Calculated properties

Crystal, Space group, Case, Theory, E_surf [J/m²]
huntite (CaMg3(CO3)4), -, (11-23)-oriented surface, r2SCAN meta-GGA, 0.77
CaB4, P4/mbm, (211) surface, r2SCAN+rVV10, 2.20